Computed values

| Crystal | Case | Method | Remark | Thermodynamic energy threshold E_thr at 0 K [eV] |
|---|---|---|---|---|
| dissociative electron ionisation of an isolated SiCl(NH₂) molecule giving neutral Si(NH₂), Cl⁺ and 2 outgoing electrons | - | r²SCAN-D4//ωB97X-D3(BJ) | not checked against measurements | 17.50 |
| SbO⁻ formation by electron attachment to gas-phase SbOBr with loss of a neutral bromine atom | - | CCSD(T)//ωB97X-D3(BJ) | not checked against measurements | 1.35 |
| gas-phase dissociative ionization e⁻ + MoF5(NHtBu) → MoF4(NHtBu)⁺ + F + 2 e⁻ | - | r²SCAN-D4//ωB97X-D3(BJ) | not checked against measurements | 11.96 |
| gas-phase ion-pair formation e⁻ + Hf(NH2)3(NMe2) → Hf(NH2)3⁺ + NMe2⁻ + e⁻ | - | PBE0-D3(BJ)//ωB97X-D3(BJ) | not checked against measurements | 9.26 |
| gas-phase ion-pair formation e⁻ + Ir(allyl)(CO)3 → Ir(allyl)(CO)2⁻ + CO⁺ + e⁻ | - | r²SCAN-D4//ωB97X-D3(BJ) | not checked against measurements | 14.06 |
| H-atom loss on electron ionization of gaseous CHFCl (products: CFCl⁺ + H + 2 e⁻) | - | r²SCAN-D4//ωB97X-D3(BJ) | not checked against measurements | 13.23 |
| gas-phase dissociative ionization e⁻ + GeH2(OMe2) → GeH2⁺ (as loosely held pieces) + Me2O + 2 e⁻ | - | r²SCAN-D4//ωB97X-D3(BJ) | not checked against measurements | 9.67 |
| gas-phase dissociative ionization e⁻ + BuPO3H2 → CH2CH2P(O)(OH)2⁺ (rearranged) + C2H5 + 2 e⁻ | parent molecule: butylphosphonic acid | r²SCAN-D4//ωB97X-D3(BJ) | not checked against measurements | 11.07 |
| gas-phase ion-pair formation e⁻ + HfCl2(NMe2)2 → HfCl(NMe2)2⁺ + Cl⁻ + e⁻ | - | ωB97M-V//ωB97X-D3(BJ) | not checked against measurements | 7.91 |
| the gas-phase dissociative ionization e⁻ + SiHFBr → SiHBr⁺ + F + 2 e⁻ | - | B2GP-PLYP-D3(BJ)//ωB97X-D3(BJ) | not checked against measurements | 13.99 |
| electron-attachment-induced cleavage of vapor-phase RuH₃ into neutral RuH₂ and the atomic hydrogen anion | - | PBE0-D3(BJ)//ωB97X-D3(BJ) | not checked against measurements | 1.84 |
| the gas-phase dissociative ionization e⁻ + PbS → Pb + S⁺ + 2 e⁻ | - | r²SCAN-D4//ωB97X-D3(BJ) | not checked against measurements; an atom's spin-orbit lowering may be too small | 14.24 |